{"formula": "Fe3Al2Ge", "sg": "C2/m", "xc": "r2SCAN+rVV10", "net spin moment [μB per atom]": 0.00}
{"formula": "Hg4TeSeS2", "sg": "I-42m", "xc": "r2SCAN+rVV10", "net spin moment [μB per atom]": 0.00}